Task: estimate the rev-vdW-DF2 result for the reaction RuCp2* → Ru(cyclo[CCHCHCHCH])(Cp)* + H* on Ru(0001) precovered with 3.8 CO per nm² (in-plane cell area 1.59 nm²) (remark: this method missed its lab check on clean surfaces' barriers).
Answer: Ea from the adsorbed reactant 0.33 eV and TS energy shift, covered minus clean surface, gas-referenced -0.27 eV